Task: estimate the PBEsol result for the rock-salt indium mononitride(001) surface (11.6 Å thick) (remark: doubtful).
Answer: WF 4.31 eV

Q: What does PBE give for the (110) surface of monoclinic Ti$_{2}$Nb$_{5}$ intermetallic (C2/m, #12) (9.0 Å thick)?
A: The WF is 4.15 eV.

Q: What does r2SCAN give for the (110) surface of cubic MnNiAlSi (manganese nickel aluminum silicide) (F$\bar{4}$3m, #216) (8.0 Å thick) (remark: doubtful)?
A: The WF is 4.59 eV.

Task: estimate the PBEsol result for the (100) surface of Cu3Al (Pmmn) (8.3 Å film).
Answer: WF 4.88 eV

Task: estimate the PBEsol result for the orthorhombic ordered W$_{0.75}$Mo$_{0.25}$(010) surface (Cmmm, #65) (6.7 Å thick).
Answer: WF 4.88 eV

Q: What does PBEsol give for a (110)-cut slab of PtNiGeSi (~7 Å slab cut parallel to the {110} planes of the tetragonal parent structure)?
A: The WF is 5.01 eV.

Q: What does PBEsol give for the (010) surface of PtPd2Ni3Si3 (Amm2) (5.3 Å film)?
A: The WF is 4.59 eV.

Task: estimate the PBE+D3(BJ) result for a freestanding sheet of orthorhombic MoVS$_{4}$ (molybdenum vanadium sulfide) (Pmma, #51) (2-layer).
Answer: WF 5.97 eV